We ran DFT-HSE06 on a (110) slab of Zr3RuO (#63) (9.4 Å thick) and found that its theoretical band gap is 0.00 eV.
We ran DFT-HSE06 on Cu2SiSeTe2 (Cmc21) and found that its theoretical band gap is 1.03 eV.